First-principles data

MIM structure with a monoclinic HfO2(010) dielectric, TiN(001) electrodes and 7.5 × 10¹⁴ cm⁻² of excess O, Ti atom (bonded to 5 N at 1.91 to 2.09 Å; 2.1 Å from the defect's centre; 0.4 Å into the electrode from the electrode's outer plane) at an O vacancy (1.6 Å into the monoclinic HfO2(010) from the electrode's outer plane) in a stack by PBEsol ΔSCF on r2SCAN geometries (remark: atoms' shifts narrowly missed their lab check; one small model of the interface; a lower structure may be missing) -> Ti 2p chemical shift relative to the same atom in the absence of the defect -0.40 eV, Ti 2p ΔBE, initial-state part (with defect minus without, same atom) -0.15 eV, contribution of final-state screening to the titanium 2p XPS shift compared with the same atom without the defect -0.25 eV
anatase titanium dioxide, Ge_Ti, charge 0, atom: Ti with 6 O at 1.91 to 2.03 Å, 3.0 Å from the defect by PBEsol ΔSCF on r2SCAN geometries (remark: such values missed their lab check, which had only other elements) -> Ti 2p core-level binding energy shift from the defect-free crystal -0.04 eV